Calculated properties

Ir(111) surface with a 1/4 ML (2×2) oxygen overlayer in fcc hollow sites, O atom (bonded to H and C, and to Ir of the surface) of intact adsorbed hexafluoroacetylacetone (enol), areal coverage of 0.98 per square nanometer; r²SCAN ΔSCF on r²SCAN+rVV10 geometries (remark: its lab check passed, but had no case like this; a bond of the surface opens); O 1s core-level binding energy relative to EF (calibrated against one experimental peak) 532.64 eV
(100) surface of rock salt (Fm-3m) MgO, bare, lowest termination found; r²SCAN+rVV10 (remark: not checked against measurements); surface energy 1.28 J/m²
amorphous phase of In-Ga-Zn-O with 1:1:4 cation stoichiometry, O atom (neighbours Zn at 1.93 Å (which has 4 O), Zn at 1.95 Å (4 O), Zn at 1.99 Å (4 O), Zn at 2.03 Å (3 O); 2.96 Å from the defect) at an O vacancy (charge 0; the missing O was bonded to 1 In, 1 Ga and 1 Zn; nearest metals In at 1.1 Å, Zn at 1.8 Å, Ga at 2.9 Å, Zn at 3.1 Å and Zn at 3.3 Å); r²SCAN with a full core hole (remark: such values missed their lab check; a learned potential made the glass); O K-edge absorption onset shift relative to the same atom without the defect -0.34 eV; centre-of-gravity shift of the O K-edge absorption spectrum with respect to the same atom in the defect-free cell -0.03 eV
monoclinic hafnium oxide, V_Hf center, charge +1, spin 1/2, about C1 symmetry, nucleus: Hf with 7 O at 2.04 to 2.22 Å, 2.22 Å from the atom with the most spin; DD-PBE0 on HSE06 geometries (remark: a lower, rearranged state exists; the state is in doubt; the isotropic part lacks core polarization); ¹⁷⁷Hf isotropic hyperfine parameter a_iso -11.0 MHz; axial hyperfine constant b of hafnium-177 with A∥ = a + 2b -0.69 MHz
pyridine adsorbed on bare In0.5Ga0.5As(110), coverage 0.69 per nm², intact; r²SCAN+rVV10 (remark: this method missed its lab check; the alloy is an ordered stand-in); binding energy to the surface (negative if bound) -1.32 eV
zincblende Ge₀.₅Si₀.₅ (F4̄3m), Rh_Ge center; r2SCAN meta-GGA; nearest-neighbor Rh-Si distance (charge state +1) 2.34 Å; Rh displacement from the ideal lattice site, charge state +1 0.07 Å; nearest-neighbor Rh-Si distance (charge state 0) 2.31 Å; Rh displacement from the ideal lattice site, charge state 0 0.10 Å; nearest-neighbor Rh-Si distance (charge state -1) 2.27 Å; Rh displacement from the ideal lattice site, charge state -1 0.27 Å
gas-phase ion-pair dissociation e⁻ + RuCl₂(OH) → RuCl(OH)⁺ + Cl⁻ + e⁻; PBE0-D3(BJ)//ωB97X-D3(BJ) (remark: not checked against measurements; a ground state's spin is unsure); 0 K thermochemical threshold energy 8.27 eV
rhodium (Rh), nearest-neighbor V_Rh–Mo_Rh pair, most stable configuration on the diffusion path; RPBE (remark: the same calculation in PBEsol missed its lab check); Ω_rel -3.5 Å^3